Simulation summary

orthorhombic MoO₃, Kᵢ by DD-RSH-CAM (remark: a lower state may be missing; the carriers may be the host's own; this method missed its lab check on levels) → zero phonon line (hole capture at charge 0) 3.80 eV, relaxation energy (hole capture at charge 0) 1.08 eV, mean phonon energy (hole capture at charge 0) 84 meV, classical barrier to nonradiative capture (hole capture at charge 0) 1.72 eV, emission peak if radiative (hole capture at charge 0) 2.73 eV, emission width at 300 K (hole capture at charge 0) 0.74 eV
wurtzite AlN (space group P63mc), Ba on Al's site by r2SCAN with HSE06 band edges + a polaron self-interaction correction (remark: this method missed its lab check on levels) → zero phonon line (electron capture at charge 0) 3.74 eV, relaxation energy (electron capture at charge 0) 0.74 eV, mean phonon energy (electron capture at charge 0) 70 meV, lower bound on the Huang Rhys factor (electron capture at charge 0) 10.6, classical barrier to nonradiative capture (electron capture at charge 0) 3.01 eV, emission width at 300 K (electron capture at charge 0) 0.58 eV
sapphire (Al₂O₃), Mn_Al by r2SCAN with HSE06 band edges (remark: this method missed its lab check on levels) → zero phonon line (hole capture at charge -1) 4.26 eV, relaxation energy (hole capture at charge -1) 1.46 eV, mean phonon energy (hole capture at charge -1) 72 meV, lower bound on the Huang Rhys factor (hole capture at charge -1) 20.2, classical barrier to nonradiative capture (hole capture at charge -1) 1.33 eV, emission width at 300 K (hole capture at charge -1) 0.81 eV
GaSb, Hf_Ga by DD-RSH-CAM (remark: an unsure finite-size correction; a charge may not be stable; this method missed its lab check on levels) → zero phonon line (hole capture at charge 0) 0.55 eV
GaAl₇N₈ (space group No. 8), Ni_Al, atomically ordered alloy, substitution at the 2a Wyckoff site, 4 neighbouring N atoms, average site–N distance 1.90 Å by hybrid DFT (HSE06) (remark: this method missed its lab check on levels) → zero phonon line (electron capture at charge 0) 3.14 eV, relaxation energy (electron capture at charge 0) 0.66 eV, mean phonon energy (electron capture at charge 0) 87 meV, lower bound on the Huang Rhys factor (electron capture at charge 0) 7.5, classical barrier to nonradiative capture (electron capture at charge 0) 2.35 eV, emission peak if radiative (electron capture at charge 0) 2.48 eV
GeSi3 (space group P-4m2), interstitial Fe, an ordered alloy by hybrid DFT (HSE06) (remark: a lower state may be missing; this method missed its lab check on levels) → zero phonon line (hole capture at charge 0) 0.67 eV
As2Se3 (space group C2/m), interstitial Ni by r2SCAN+rVV10 with HSE06 band edges (remark: a lower state may be missing; a charge may not be stable; this method missed its lab check on levels) → zero phonon line (electron capture at charge +1) 0.67 eV, relaxation energy (electron capture at charge +1) 0.21 eV, mean phonon energy (electron capture at charge +1) 21 meV, lower bound on the Huang Rhys factor (electron capture at charge +1) 10.1, classical barrier to nonradiative capture (electron capture at charge +1) 0.24 eV, emission width at 300 K (electron capture at charge +1) 0.25 eV
BN (space group No. 216), Sb_B by r2SCAN with HSE06 band edges (remark: an unsure finite-size correction) → zero phonon line (hole capture at charge +1) 3.94 eV, relaxation energy (hole capture at charge +1) 0.98 eV, mean phonon energy (hole capture at charge +1) 109 meV, lower bound on the Huang Rhys factor (hole capture at charge +1) 9.0, classical barrier to nonradiative capture (hole capture at charge +1) 2.23 eV, emission width at 300 K (hole capture at charge +1) 0.78 eV
In₃AlAs₄ (space group No. 215), Ru_Al, ordered alloy by DD-RSH-CAM → zero phonon line (hole capture at charge 0) 0.70 eV, relaxation energy (hole capture at charge 0) 0.21 eV, mean phonon energy (hole capture at charge 0) 22 meV, lower bound on the Huang Rhys factor (hole capture at charge 0) 9.8, classical barrier to nonradiative capture (hole capture at charge 0) 0.29 eV, emission peak if radiative (hole capture at charge 0) 0.49 eV
m-ZrO₂, As_Zr by r2SCAN with HSE06 band edges (remark: this method missed its lab check on levels) → zero phonon line (hole capture at charge 0) 2.71 eV, relaxation energy (hole capture at charge 0) 1.71 eV, mean phonon energy (hole capture at charge 0) 40 meV, lower bound on the Huang Rhys factor (hole capture at charge 0) 42.7, classical barrier to nonradiative capture (hole capture at charge 0) 0.15 eV, emission width at 300 K (hole capture at charge 0) 0.76 eV
Al₇BN₈ (space group No. 8), Ta_Al, atomically ordered alloy, substitution at the 4b Wyckoff site, 4 neighbouring N atoms, average site–N distance 1.90 Å by DD-RSH-CAM → zero phonon line (hole capture at charge +1) 3.84 eV, relaxation energy (hole capture at charge +1) 1.41 eV, mean phonon energy (hole capture at charge +1) 69 meV, lower bound on the Huang Rhys factor (hole capture at charge +1) 20.4, classical barrier to nonradiative capture (hole capture at charge +1) 1.06 eV, emission peak if radiative (hole capture at charge +1) 2.44 eV
rutile GeO₂, Al_Ge by DD-RSH-CAM (remark: a lower state may be missing; this method missed its lab check on levels) → zero phonon line (electron capture at charge 0) 3.80 eV, relaxation energy (electron capture at charge 0) 1.58 eV, mean phonon energy (electron capture at charge 0) 63 meV, lower bound on the Huang Rhys factor (electron capture at charge 0) 25.2, classical barrier to nonradiative capture (electron capture at charge 0) 0.78 eV, emission peak if radiative (electron capture at charge 0) 2.22 eV